Q: What does r2SCAN give for ZrTi$_{2}$Te$_{4}$ in C2/m?
A: The formation enthalpy is -0.90 eV atom⁻¹.

Task: estimate the HISS result for a thin film exposing the (010) face of Ga$_{2}$PAs (~14 Å slab cut parallel to {11-20} of the hexagonal parent structure, with Sb occupying the outermost As sites).
Answer: computed E$_{g}$ (direct) 1.572 eV

Task: estimate the r²SCAN+rVV10 result for Rh3Co4 in R-3m.
Answer: average DOS within approximately ±0.2 eV of the Fermi level 0.995 states/eV per atom, spin polarisation of the electronic states near the Fermi level -63.53 % and largest single-site spin moment (m$_{max}$) 2.150 Bohr magnetons

Q: What does LDA (VWN) give for a copper dopant on a zinc site in Nb$_{2}$MoZn in P4/mmm (x_Cu = 25%)?
A: The average DOS within approximately ±0.4 eV of the Fermi level is 0.615 states/eV per atom.